Computed values

Formula  Case  Functional  Remark  Isotropic hf interaction constant a of ⁶⁹Ga [MHz]  Dipolar hyperfine coupling T(⁶⁹Ga) (A∥ = A_iso + 2T) [MHz]
α-gallium(III) nitride  pair made of a Mn atom occupying a Ga lattice site and a P atom occupying a N lattice site (Mn_Ga–P_N), charge +1, spin 3/2, about Cs symmetry, nucleus: Ga with 4 N at 1.93 to 1.98 Å, 3.28 Å from the atom with the most spin, mean of 2 alike  HSE06  the isotropic part lacks core polarization  28.8  1.68